Relaxed structures from a DFT study of Fe on B's site at the B core of the 90° Shockley partial in BAs (F-43m)

They can include metastable forms and reference structures, such as a clean host or a free molecule. Learned potentials proposed many of the starting structures, and made any amorphous part.

The defect in the dipole's cell (As288B287Fe, net moment 3 μB), relaxed in r2SCAN:
576
Lattice="16.5858 -16.6472 0.0114 18.557 16.6472 -0.0169 0 0 13.5337" pbc="T T T"
As 17.335 -14.204 0.013
B 19.246 -13.495 0.014
As 13.287 -11.443 0.012
As 19.157 -11.423 0.011
B 15.239 -10.737 0.014
B 21.075 -10.709 0.007
As 9.28 -8.684 0.012
As 15.203 -8.655 0.012
As 21.044 -8.652 0.008
B 17.161 -7.965 0.013
As 17.179 -5.889 0.015
As 22.987 -5.916 0.007
B 24.931 -5.26 0.024
B 7.262 -5.176 0.004
B 13.261 -5.172 0.009
B 19.141 -5.202 0.013
As 24.96 -3.212 0.027
As 7.199 -3.083 0.001
As 13.338 -3.084 0.013
As 19.223 -3.128 0.015
B 3.223 -2.431 0.01
B 15.352 -2.413 0.014
B 21.19 -2.445 0.007
As 3.018 -0.338 0.035
As 15.563 -0.338 0.028
B 1.008 0.357 0.013
B 17.551 0.352 0.01
As 17.792 2.424 0.017
As 29.999 2.372 0.01
As 6.508 2.509 0.012
B 25.816 2.996 0.02
B 19.782 3.117 0.012
B 31.939 3.127 0.004
B 14.016 3.184 0.03
As 25.845 5.12 0.006
As 14.085 5.234 0.023
As 19.889 5.192 0.01
B 27.837 5.838 -0.001
B 16.027 5.908 0.014
B 21.873 5.873 0.009
B 10.259 5.963 0.006
As 10.256 7.992 0.004
As 16.056 7.968 0.01
As 21.905 7.959 0.004
B 12.196 8.647 0.02
B 17.997 8.662 0.004
B 23.876 8.65 0.005
As 12.184 10.684 0.029
As 17.978 10.733 -0.001
As 23.86 10.748 -0.003
B 14.107 11.38 -0.004
B 19.916 11.433 -0.004
As 19.841 13.509 -0.008
B 15.943 14.181 -0.011
B 26.9 -2.587 0.088
B 6.791 0.424 0.056
As 12.085 2.564 0.065
As 27.166 -0.588 0.346
B 11.615 0.586 0.353
B 9.996 0.597 1.141
As 29.467 -0.547 1.54
As 10.323 -3.022 1.615
As 9.34 2.568 1.588
As 14.41 -14.215 1.703
B 16.336 -13.5 1.705
As 16.238 -11.428 1.703
As 22.041 -11.388 1.696
B 12.255 -10.785 1.702
B 18.174 -10.73 1.702
As 12.235 -8.673 1.697
As 18.138 -8.659 1.702
As 23.931 -8.634 1.692
B 8.29 -7.97 1.705
B 14.21 -7.969 1.705
B 20.079 -7.964 1.701
B 25.876 -7.995 1.706
As 25.873 -5.969 1.709
As 14.228 -5.874 1.708
As 20.095 -5.898 1.703
As 8.293 -5.845 1.694
B 16.211 -5.194 1.708
B 22.043 -5.219 1.701
B 10.285 -5.136 1.657
As 22.108 -3.152 1.701
As 4.244 -3.105 1.708
As 16.292 -3.114 1.714
B 29.697 -2.572 1.69
B 24.059 -2.492 1.713
B 6.199 -2.362 1.717
B 12.397 -2.355 1.696
B 18.28 -2.427 1.707
As 18.465 -0.352 1.706
As 24.206 -0.408 1.678
B 20.454 0.339 1.684
B 33.238 0.347 1.676
B 3.966 0.382 1.747
B 14.707 0.366 1.742
As 14.912 2.443 1.72
As 20.736 2.408 1.7
As 3.643 2.459 1.698
B 28.87 2.975 1.697
B 16.87 3.128 1.713
B 22.773 3.075 1.696
B 5.519 3.204 1.688
B 11.193 3.325 1.717
As 28.826 5.113 1.69
As 16.97 5.2 1.706
As 22.855 5.164 1.698
As 11.214 5.326 1.713
B 24.858 5.826 1.71
B 13.151 5.945 1.711
B 18.93 5.892 1.702
B 7.36 5.988 1.668
As 24.877 7.948 1.697
As 13.164 7.98 1.711
As 18.967 7.968 1.697
B 15.094 8.662 1.701
B 20.925 8.662 1.694
As 15.074 10.717 1.697
As 20.91 10.745 1.69
B 16.995 11.422 1.69
B 22.865 11.454 1.689
As 16.92 13.489 1.681
B 18.832 14.201 1.681
As 18.627 16.292 1.68
B 27.804 -5.314 1.75
As 27.796 -3.287 1.782
As 6.026 -0.261 1.839
As 12.749 -0.284 1.796
As 26.731 2.303 1.759
B 26.171 0.275 1.89
As 9.887 -0.233 3.103
B 9.415 -2.297 3.301
As 32.276 -0.382 3.335
B 30.24 0.305 3.312
B 8.349 3.298 3.282
As 8.332 5.316 3.334
As 17.331 -14.203 3.395
B 19.24 -13.488 3.397
As 13.281 -11.451 3.392
As 19.15 -11.422 3.395
B 15.235 -10.743 3.393
B 21.069 -10.715 3.392
As 9.28 -8.689 3.394
As 15.202 -8.661 3.395
As 21.037 -8.66 3.393
B 11.25 -7.96 3.387
B 17.16 -7.969 3.395
B 22.967 -7.974 3.388
As 17.179 -5.892 3.397
As 22.97 -5.937 3.394
As 11.261 -5.843 3.374
B 24.912 -5.314 3.395
B 13.254 -5.163 3.403
B 19.141 -5.203 3.396
B 7.309 -5.113 3.39
As 24.924 -3.296 3.396
As 30.636 -3.203 3.401
As 13.316 -3.068 3.419
As 19.22 -3.131 3.396
As 7.299 -2.972 3.382
B 3.193 -2.433 3.387
B 15.344 -2.408 3.415
B 21.183 -2.448 3.393
As 21.341 -0.371 3.382
As 2.964 -0.341 3.39
B 23.296 0.297 3.355
B 0.99 0.358 3.377
B 17.561 0.352 3.424
As 17.801 2.425 3.405
As 23.71 2.357 3.415
As 29.966 2.378 3.37
As 12.043 2.489 3.398
As 6.472 2.567 3.389
B 13.989 3.148 3.408
B 19.79 3.116 3.395
B 31.925 3.116 3.371
As 25.841 5.12 3.426
As 14.071 5.213 3.4
As 19.895 5.194 3.392
B 27.838 5.832 3.39
B 16.018 5.894 3.397
B 21.879 5.877 3.389
B 10.253 5.981 3.392
As 10.253 8.003 3.397
As 16.049 7.958 3.391
As 21.914 7.969 3.384
B 12.197 8.644 3.405
B 17.991 8.656 3.388
B 23.891 8.669 3.384
As 12.188 10.676 3.417
As 17.971 10.727 3.382
As 23.886 10.781 3.376
B 14.101 11.389 3.394
B 19.907 11.427 3.379
As 19.825 13.501 3.371
B 15.936 14.183 3.37
B 26.823 -2.594 3.489
As 15.562 -0.335 3.456
B 11.825 0.402 3.478
B 25.811 3 3.464
B 6.931 0.571 3.659
As 26.509 -0.589 3.758
B 8.565 0.562 4.406
As 24.231 -0.563 4.937
As 9.192 2.526 4.947
As 10.295 -3.012 5.048
B 33.207 0.344 5.041
B 7.369 5.962 5.045
As 18.61 16.29 5.041
As 14.389 -14.219 5.083
B 16.322 -13.506 5.085
As 16.229 -11.432 5.087
As 22.036 -11.384 5.09
B 12.28 -10.754 5.086
B 18.166 -10.733 5.086
As 12.252 -8.659 5.079
As 18.131 -8.663 5.088
As 23.936 -8.647 5.076
B 8.288 -7.974 5.085
B 14.22 -7.961 5.087
B 20.072 -7.969 5.086
B 25.873 -7.982 5.096
As 25.872 -5.953 5.1
As 8.29 -5.851 5.078
As 14.238 -5.874 5.089
As 20.085 -5.91 5.088
B 27.808 -5.303 5.118
B 16.219 -5.194 5.091
B 22.03 -5.241 5.086
B 10.275 -5.131 5.068
As 27.794 -3.272 5.145
As 22.082 -3.191 5.086
As 4.216 -3.127 5.069
As 16.305 -3.117 5.098
B 24.023 -2.578 5.077
B 29.658 -2.504 5.083
B 6.151 -2.372 5.062
B 18.292 -2.427 5.093
B 12.345 -2.348 5.131
As 18.491 -0.352 5.106
As 29.475 -0.411 5.054
As 5.788 -0.286 5.12
B 20.47 0.344 5.085
B 3.835 0.374 5.09
As 26.981 2.341 5.148
As 14.895 2.442 5.106
As 20.731 2.415 5.091
As 3.633 2.463 5.075
B 16.864 3.123 5.094
B 22.749 3.093 5.088
B 28.951 3.08 5.09
B 5.516 3.219 5.08
B 11.132 3.185 5.076
As 11.179 5.243 5.076
As 16.966 5.197 5.089
As 22.847 5.176 5.084
As 28.878 5.167 5.078
B 13.124 5.904 5.089
B 18.929 5.887 5.084
B 24.846 5.851 5.094
As 13.149 7.952 5.091
As 18.964 7.962 5.079
As 24.871 7.958 5.08
B 15.085 8.642 5.082
B 20.922 8.653 5.076
As 15.071 10.697 5.077
As 20.902 10.735 5.069
B 16.989 11.417 5.072
B 22.853 11.438 5.065
As 16.916 13.489 5.065
B 18.828 14.199 5.061
B 14.595 0.372 5.16
As 12.533 -0.26 5.258
B 27.512 0.298 5.277
As 8.652 -0.272 6.38
As 7.18 -3.093 6.747
B 9.122 -2.334 6.659
As 21.429 -0.378 6.742
B 23.477 0.301 6.717
B 30.392 0.295 6.737
As 23.752 2.368 6.749
B 8.345 3.257 6.676
As 8.323 5.283 6.73
As 17.323 -14.205 6.777
B 19.234 -13.491 6.775
As 13.285 -11.445 6.781
As 19.15 -11.421 6.777
B 15.237 -10.739 6.782
B 21.067 -10.7 6.774
As 9.281 -8.685 6.779
As 15.203 -8.656 6.782
As 21.04 -8.648 6.778
B 11.255 -7.967 6.768
B 17.161 -7.965 6.782
B 22.978 -7.97 6.773
As 11.27 -5.859 6.753
As 17.18 -5.889 6.785
As 22.988 -5.92 6.78
B 24.93 -5.262 6.791
B 7.251 -5.182 6.765
B 13.262 -5.175 6.781
B 19.144 -5.202 6.783
As 24.963 -3.213 6.797
As 30.637 -3.216 6.763
As 13.339 -3.087 6.789
As 19.226 -3.128 6.786
B 3.197 -2.437 6.769
B 15.355 -2.414 6.789
B 21.199 -2.448 6.777
As 32.342 -0.375 6.75
As 2.938 -0.347 6.778
As 15.572 -0.339 6.811
B 0.961 0.353 6.77
B 6.716 0.4 6.786
B 17.559 0.35 6.79
As 17.794 2.423 6.788
As 29.993 2.368 6.78
As 6.487 2.492 6.755
As 12.074 2.558 6.799
B 25.824 3.01 6.792
B 19.784 3.115 6.783
B 31.934 3.124 6.772
B 14.007 3.183 6.786
As 25.848 5.127 6.776
As 14.079 5.231 6.784
As 19.889 5.19 6.778
B 27.84 5.839 6.768
B 16.022 5.905 6.779
B 21.872 5.87 6.777
B 10.249 5.951 6.763
As 10.251 7.982 6.768
As 16.052 7.965 6.776
As 21.903 7.955 6.771
B 12.192 8.637 6.782
B 23.873 8.646 6.771
B 17.992 8.659 6.77
As 12.183 10.674 6.792
As 17.971 10.729 6.765
As 23.853 10.741 6.76
B 14.102 11.379 6.762
B 19.907 11.426 6.761
As 19.825 13.501 6.755
B 15.938 14.181 6.755
B 26.902 -2.586 6.856
B 11.623 0.57 7.034
As 27.182 -0.586 7.099
B 9.969 0.555 7.673
As 9.342 2.528 8.296
B 10.273 -5.13 8.416
As 10.29 -3.008 8.358
As 29.469 -0.543 8.362
B 33.236 0.345 8.448
B 5.511 3.203 8.426
B 7.369 5.947 8.429
As 16.917 13.487 8.449
B 18.828 14.198 8.448
As 14.409 -14.216 8.473
B 16.334 -13.501 8.473
As 16.238 -11.429 8.472
As 22.037 -11.395 8.455
B 12.256 -10.785 8.472
B 18.173 -10.73 8.47
As 12.236 -8.673 8.466
As 18.138 -8.658 8.472
As 23.937 -8.66 8.462
B 8.288 -7.972 8.47
B 14.211 -7.968 8.475
B 20.08 -7.962 8.472
B 25.875 -8.003 8.471
As 25.872 -5.973 8.478
As 14.229 -5.873 8.478
As 20.098 -5.896 8.474
As 8.286 -5.849 8.454
B 27.805 -5.326 8.509
B 16.212 -5.193 8.478
B 22.048 -5.216 8.471
As 27.807 -3.304 8.543
As 4.218 -3.129 8.465
As 16.295 -3.113 8.486
As 22.119 -3.148 8.473
B 29.702 -2.57 8.464
B 24.073 -2.487 8.484
B 6.165 -2.399 8.459
B 18.286 -2.427 8.478
B 12.372 -2.347 8.46
As 18.485 -0.353 8.475
As 24.25 -0.405 8.466
As 5.878 -0.32 8.475
As 12.697 -0.273 8.549
B 20.49 0.338 8.454
B 3.878 0.365 8.463
B 14.676 0.37 8.511
As 26.744 2.308 8.524
As 14.897 2.444 8.483
As 20.746 2.407 8.466
As 3.632 2.453 8.452
B 28.872 2.975 8.468
B 16.861 3.126 8.479
B 22.783 3.07 8.467
B 11.183 3.309 8.46
As 28.829 5.113 8.46
As 16.964 5.198 8.471
As 22.858 5.161 8.465
As 11.206 5.311 8.467
B 24.859 5.827 8.478
B 13.144 5.938 8.473
B 18.926 5.889 8.468
As 24.875 7.946 8.463
As 13.159 7.974 8.475
As 18.962 7.963 8.463
B 15.09 8.659 8.467
B 20.92 8.655 8.46
As 15.071 10.714 8.463
As 20.9 10.735 8.455
B 16.992 11.419 8.457
B 22.851 11.438 8.451
As 18.618 16.29 8.451
B 26.215 0.281 8.649
As 9.764 -0.222 9.654
As 11.253 -5.833 10.136
B 7.298 -5.125 10.149
As 7.279 -2.993 10.13
B 9.36 -2.303 10.055
As 32.303 -0.378 10.12
B 30.294 0.306 10.094
B 6.676 0.499 10.13
As 29.976 2.377 10.141
As 6.459 2.529 10.119
B 31.93 3.118 10.141
B 8.382 3.192 10.052
As 8.34 5.261 10.107
As 21.911 7.965 10.15
As 17.97 10.726 10.149
As 23.879 10.773 10.14
B 19.907 11.424 10.146
As 19.826 13.499 10.14
B 15.941 14.183 10.142
As 17.334 -14.205 10.164
B 19.245 -13.492 10.16
As 13.284 -11.45 10.161
As 19.154 -11.425 10.161
B 15.238 -10.742 10.162
B 21.075 -10.722 10.158
As 9.278 -8.687 10.161
As 15.204 -8.66 10.163
As 21.042 -8.664 10.16
B 11.247 -7.954 10.153
B 17.162 -7.968 10.163
B 22.973 -7.979 10.152
As 17.182 -5.891 10.165
As 22.977 -5.936 10.161
B 24.916 -5.3 10.163
B 13.248 -5.156 10.169
B 19.144 -5.201 10.164
As 24.94 -3.274 10.171
As 30.641 -3.206 10.17
As 13.302 -3.058 10.182
As 19.228 -3.129 10.165
B 26.853 -2.603 10.237
B 3.197 -2.441 10.155
B 15.334 -2.405 10.179
B 21.193 -2.442 10.163
As 21.373 -0.368 10.156
As 2.971 -0.347 10.157
As 15.541 -0.331 10.219
B 23.333 0.293 10.154
B 0.996 0.356 10.152
B 11.719 0.426 10.219
B 17.555 0.353 10.186
As 17.796 2.424 10.169
As 23.72 2.355 10.186
As 12.019 2.497 10.157
B 25.815 2.998 10.23
B 13.974 3.148 10.172
B 19.789 3.114 10.159
As 25.844 5.119 10.193
As 14.065 5.214 10.165
As 19.893 5.192 10.157
B 27.839 5.833 10.158
B 16.014 5.893 10.162
B 21.878 5.874 10.154
B 10.254 5.958 10.157
As 10.25 7.989 10.162
As 16.047 7.957 10.157
B 12.195 8.637 10.171
B 17.989 8.654 10.155
B 23.887 8.663 10.151
As 12.187 10.671 10.183
B 14.102 11.385 10.162
As 26.65 -0.598 10.451
Fe 8.329 0.528 11.263
As 12.251 -8.656 11.844
As 23.941 -8.652 11.838
As 8.286 -5.848 11.843
B 10.267 -5.121 11.831
As 4.227 -3.128 11.841
As 10.281 -2.993 11.809
B 6.178 -2.399 11.832
As 24.27 -0.525 11.777
As 29.506 -0.408 11.819
B 20.466 0.344 11.848
B 33.242 0.346 11.818
B 3.879 0.385 11.849
As 3.646 2.464 11.842
As 9.249 2.601 11.825
B 5.537 3.196 11.846
As 28.878 5.167 11.845
B 7.379 5.949 11.812
B 18.928 5.886 11.85
As 18.964 7.963 11.846
As 24.871 7.958 11.847
B 15.09 8.644 11.85
B 20.924 8.653 11.843
As 15.075 10.698 11.845
As 20.905 10.736 11.837
B 16.994 11.418 11.841
B 22.859 11.437 11.834
As 16.924 13.49 11.834
B 18.839 14.2 11.833
As 18.64 16.292 11.824
As 14.399 -14.219 11.853
B 16.33 -13.505 11.855
As 16.234 -11.432 11.855
As 22.049 -11.397 11.852
B 12.28 -10.751 11.852
B 18.172 -10.735 11.854
As 18.135 -8.664 11.854
B 8.286 -7.972 11.852
B 14.219 -7.959 11.852
B 20.075 -7.97 11.852
B 25.876 -7.983 11.861
As 25.874 -5.951 11.865
As 14.236 -5.871 11.852
As 20.089 -5.908 11.855
B 27.81 -5.301 11.886
B 16.217 -5.192 11.855
B 22.032 -5.234 11.851
As 27.802 -3.27 11.908
As 22.095 -3.181 11.853
As 16.302 -3.116 11.859
B 24.031 -2.545 11.85
B 29.667 -2.503 11.85
B 18.29 -2.425 11.856
B 12.325 -2.337 11.892
As 18.488 -0.351 11.864
As 5.877 -0.317 11.883
B 14.555 0.377 11.919
As 26.987 2.332 11.91
As 14.882 2.443 11.87
As 20.729 2.414 11.855
B 16.857 3.122 11.858
B 22.748 3.093 11.853
B 28.954 3.079 11.855
B 11.172 3.209 11.868
As 16.964 5.197 11.855
As 22.846 5.175 11.851
As 11.192 5.262 11.853
B 24.845 5.849 11.861
B 13.135 5.913 11.861
As 13.152 7.96 11.861
As 12.453 -0.247 12.019
B 27.553 0.296 12.027
As 8.755 -0.282 13.417
B 11.253 -7.965 13.533
B 22.978 -7.964 13.533
As 11.269 -5.855 13.517
As 30.643 -3.219 13.527
B 9.164 -2.358 13.471
As 21.395 -0.371 13.523
As 32.359 -0.374 13.513
B 23.401 0.295 13.486
B 30.419 0.302 13.488
As 23.732 2.359 13.52
B 8.357 3.306 13.501
As 8.327 5.321 13.519
